Calculated properties

harmonic transition-state theory on RPBE//rev-vdW-DF2 gives the dissociation of adsorbed CH$_2$CO into adsorbed CHCO and H on Ni(111) a log10 of the forward rate constant in s⁻¹ (200 °C) of 9.4, a log10 of the forward rate constant in s⁻¹ (300 °C) of 10.0, a log10 of the forward rate constant in s⁻¹ (400 °C) of 10.5, a log10 of the backward rate constant in s⁻¹ (300 °C, per site at unit coverages) of 6.1 and a log10 of the reaction probability per collision from the gas (300 °C) of -4.2.
r2SCAN + one-dimensional multiphonon theory with HSE06 coupling predicts that Va$_{O}$-Va$_{O}$ in InGaZnO$_4$ (IGZO) (space group P2/m, #10) (cation-ordered structure, O site coordinated by 2 Ga + 2 Zn (mean distance 1.99 Å) and O site coordinated by 2 Ga + 2 Zn (mean distance 1.99 Å), total magnetic moment 1 μB for q = +1 and 0 μB for q = 0, metastable configuration at q = +1) (remark: one charge is never the lowest (negative U); other routes probably dominate; depends on where the coupling is taken; such values missed their lab check badly, and real capture can be far faster) has a direct multiphonon capture cross-section at 300 K (hole capture at charge 0) of 9.1e-21 cm².
ωB97M-V//ωB97X-D3(BJ) gives polar dissociation of C$_4$H$_2$(g) to C$_2$H⁺ + C$_2$H⁻ by electron collision (parent molecule: butadiyne) (remark: not checked against measurements) a thermochemical threshold energy at 0 K of 15.50 eV.
BEEF-vdW on rescaled rev-vdW-DF2 geometries predicts that Ta in place of one W atom 1.2 Å below the Si-terminated tetragonal WSi2(112) surface (remark: the same calculation in rev-vdW-DF2 missed its lab check on pure metals) has a substitution energy (Ta taken from solid Ta, W returned to solid W) of -0.24 eV and a segregation energy (from the like site 5.1 Å deep, negative if this site is favored) of -0.18 eV.
ωB97M-V without VV10//ωB97X-D3(BJ) predicts that gaseous In(MeCp)Me (name: methyl(methylcyclopentadienyl)indium) has a dipole moment of 0.74 D.
CCSD(T)//ωB97X-D3(BJ) gives H atom loss from gaseous MoH$_2$F$_3$ to form MoHF$_3$ (remark: not checked against measurements) a bond dissociation energy at 0 K of 1.77 eV.
r2SCAN+rVV10 predicts that free-standing TiO$_2$ in the rutile structure (P42/mnm, (100) slab, thickness = 10 cation layers) (without adsorbed species) (remark: not checked against measurements) has a mean bond length in cation layer 1 (counted from the face with the higher vacuum level) of 1.883 Å, a mean bond length in cation layer 2 (counted from the face with the higher vacuum level) of 1.939 Å, a mean bond length in cation layer 3 (counted from the face with the higher vacuum level) of 1.951 Å, a mean bond length in cation layer 4 (counted from the face with the higher vacuum level) of 1.952 Å, a mean bond length in cation layer 5 (counted from the face with the higher vacuum level) of 1.953 Å and a mean bond length in cation layer 6 (counted from the face with the higher vacuum level) of 1.953 Å.
PW6B95-D3(BJ)//ωB97X-D3(BJ) predicts that the gas-phase reaction C6H5NH2 + cyclo[OSiH2OSiH2OSiH2] → C6H5NHSiH2OSiH2OSiH2OH (second reactant: a molecular model of a siloxane ring of three Si; surface modeled: silica) (remark: not checked against measurements) has an activation enthalpy at 298 K (from separated reactants, singlet path) of 119.6 kJ/mol.